DFT results

Within DFT-PBEsol, the Ge_{Al} defect (site 3 of 4) in Ti₂WAl₉ (space group P4/mmm, #123) (sublattice concentration 1/18) is found to have a ΔE_sub of 0.43 eV.

Within DFT-PBE, the Zr_{Hf} defect in HfMoC₂ (space group P3̄m1, #164) (sublattice concentration 1/9) is found to have a ΔE_sub of 0.18 eV.

Within DFT (LDA), the O_{N} defect (site 2 of 4) in YSc₄GaN₆ (space group P2/m, #10) (sublattice concentration 1/12) (remark: doubtful: it includes the strain energy of another functional's geometry) is found to have a ΔE_sub of -3.17 eV.

Within DFT-PBEsol, Cd substituting for Cu in CuGaI4 (space group I-4) (1 in 5) (remark: doubtful) is found to have a ΔE_sub of 0.41 eV.

Within DFT-PBE, the In_{Al} defect (next to 8 Al, 1 Nb and 3 Ti) in TiNbAl₆ (space group C2/m, #12) (sublattice concentration 1/18) (remark: doubtful: it includes the strain energy of another functional's geometry) is found to have a ΔE_sub of 0.86 eV.

Within DFT-PBE, the In_{Si} defect in Zn₂SiO₄-II (sublattice concentration 1/4) (remark: doubtful: it includes the strain energy of another functional's geometry) is found to have a ΔE_sub of 6.67 eV.

Cr substituting for W in WMoSe2Te2 (space group P3m1) (1 in 4) was studied in rev-vdW-DF2 (remark: doubtful), where its ΔE_sub equals 0.20 eV.

The P_{S} defect in PbS₂ (space group I4/mcm, #140) (sublattice concentration 1/16) was studied in DFT-PBEsol (remark: doubtful), where its ΔE_sub equals 0.80 eV.

Within MACE-MPA-0 (machine-learned potential), the Ni_{Co} defect in TiNbCo₄ (space group F4̄3m, #216) (sublattice concentration 1/16) is found to have a ΔE_sub of -0.09 eV.

Within DFT-PBEsol, the Hf_{Ta} defect in C15 TaV₂ (sublattice concentration 1/8) is found to have a ΔE_sub of 0.52 eV.

Pt substituting for Ni in NbNiSi (space group F-43m) (1 in 8) was studied in DFT-PBEsol, where its ΔE_sub equals -0.26 eV.

Within DFT (LDA), Sb substituting for Mg (next to 1 S and 3 Te) in Mg3S2Te (space group P3m1) (1 in 12) (remark: doubtful: it includes the strain energy of another functional's geometry) is found to have a ΔE_sub of 3.48 eV.